Computed values

MACE-MPA-0 (machine-learned potential) gives SiC2N4 (Pn-3m, no. 224) a Vickers hardness H_V from an empirical formula of 1.159 GPa, a longitudinal acoustic velocity (polycrystalline average) of 10.11 km/s, a transverse elastic wave velocity in the polycrystal of 2.521 km/s and a Debye temperature (elastic) of 309.4 K.